[ωB97X-D3(BJ)] product complex of the gas-phase protolysis Ru(Me-amd)2(CO)2 + CH3OH → Ru(Me-amd)(CH3O)(CO)2 + HMe-amd, singlet; HMe-amd: N,N'-dimethylacetamidine, Me-amd: N,N'-dimethylacetamidinate: Ru-N distance (bond that the reaction breaks) = 2.15 Å, Ru-N Mayer bond order (bond that the reaction breaks) = 0.43, H-O distance (bond that the reaction breaks) = 1.57 Å, H-O Mayer bond order (bond that the reaction breaks) = 0.20, Ru-O distance (bond that the reaction forms) = 2.09 Å, Ru-O Mayer bond order (bond that the reaction forms) = 0.55